DFT (PBEsol) run on NaLi2TlTe3 (P4/mmm) finished: formation enthalpy = -0.50 eV/atom
r2SCAN meta-GGA run on Ba2SrCaZr4O12 (I4/mmm) finished: formation enthalpy = -3.59 eV/atom
PET-MAD-S 1.6 (machine-learned potential) run on Na4Ag3AuTe2Se2 (Fmm2) finished: formation enthalpy = -0.66 eV/atom
DFT (PBE) run on NaSi2 (P4132) (remark: doubtful: it includes the strain energy of another functional's geometry) finished: formation enthalpy = 0.12 eV/atom
DFT (PBEsol) run on ScGaAl2O6 (R3) (remark: doubtful: it includes the strain energy of another functional's geometry) finished: formation enthalpy = -2.81 eV/atom
DFT (PBE) run on HfNiSi2 (Pmn21) (remark: doubtful: it includes the strain energy of another functional's geometry) finished: formation enthalpy = -0.56 eV/atom
MACE-MPA-0 (machine-learned potential) run on GaAlPSb (P2221) finished: formation enthalpy = -0.29 eV/atom
WC run on RbNaS3 (Cmc21) (remark: doubtful: it includes the strain energy of another functional's geometry) finished: formation enthalpy = -0.76 eV/atom
DFT (PBEsol) run on MoIrO4 (P21/c) finished: formation enthalpy = -1.41 eV/atom
DFT (PBE) run on La4S5O (Cm) finished: formation enthalpy = -2.38 eV/atom
DFT (PBEsol) run on CoCuSi4 (R-3m) finished: formation enthalpy = -0.24 eV/atom
r2SCAN+D3(BJ) run on Cd2AsPSe6 (R3) finished: formation enthalpy = -0.36 eV/atom
DFT (PBE) run on Mg4ZnCdO6 (C2/m) (remark: doubtful: it includes the strain energy of another functional's geometry) finished: formation enthalpy = -2.06 eV/atom
DFT (PBEsol) run on CrGe2Se3 (Immm) finished: formation enthalpy = -0.20 eV/atom
DFT (PBE) run on HfZrCN (P3m1) (remark: doubtful: it includes the strain energy of another functional's geometry) finished: formation enthalpy = -1.21 eV/atom
DFT-LDA run on ZrTiS4 (P21212) (remark: doubtful: it includes the strain energy of another functional's geometry) finished: formation enthalpy = -1.45 eV/atom
r2SCAN+SOC run on TaN (P-62m) finished: formation enthalpy = -1.35 eV/atom; vs measured: TaN (phase not stated): formation enthalpy = -58.2 kcal/mol (298 K)
SevenNet-0 (machine-learned potential) run on ZrSiO4 (I-4m2) finished: formation enthalpy = -2.78 eV/atom; vs measured: ZrSiO4 (zircon, I41/amd): formation enthalpy = -2033.4 kJ/mol (298 K)
AM05 run on Al2AsBi (P3m1) (remark: doubtful: it includes the strain energy of another functional's geometry) finished: formation enthalpy = -0.07 eV/atom
MACE-MPA-0+D3(BJ) (machine-learned potential) run on ZnScAlO4 (Imma) finished: formation enthalpy = -2.92 eV/atom
DFT-LDA run on Hg4ZnTe5 (Imm2) (remark: doubtful) finished: formation enthalpy = -0.21 eV/atom
r2SCAN+rVV10 run on InGa2AsP2 (Cc) finished: formation enthalpy = -0.43 eV/atom
MACE-MPA-0 (machine-learned potential) run on BaSrCeSnO6 (Pmmm) finished: formation enthalpy = -2.80 eV/atom
PW91 run on W3GeSi5 (Fmm2) (remark: doubtful: it includes the strain energy of another functional's geometry) finished: formation enthalpy = -0.21 eV/atom
DFT (PBE) run on Ga3As2Sb (P3m1) finished: formation enthalpy = -0.26 eV/atom
MACE-MPA-0 (machine-learned potential) run on monoclinic AlGaO3 (C2/m) finished: formation enthalpy = -2.60 eV/atom
DFT (PBEsol) run on B4N3P (P3m1) finished: formation enthalpy = -0.73 eV/atom
r2SCAN meta-GGA run on BAl2InSb2As2 (Amm2) finished: formation enthalpy = -0.05 eV/atom
PET-MAD-S 1.6 (machine-learned potential) run on Sc3InN4 (C2/m) finished: formation enthalpy = -1.64 eV/atom
MACE-MPA-0 (machine-learned potential) run on Ti2SiGe3 (C2) finished: formation enthalpy = -0.44 eV/atom
PET-OMAD-S (machine-learned potential) run on Ta2PdS6 (C2/m) (remark: doubtful: it includes the strain energy of another functional's geometry) finished: formation enthalpy = -0.91 eV/atom
PET-OMAD-S (machine-learned potential) run on Pb4SnSeTe4 (R3m) finished: formation enthalpy = -0.38 eV/atom